[r²SCAN with HSE06 band edges] stannite-type Cu₂HgGeS₄, copper vacancy defect (Vac_Cu), in the growth regime where the defect forms most readily: formation energy with Fermi level in mid gap = 0.27 eV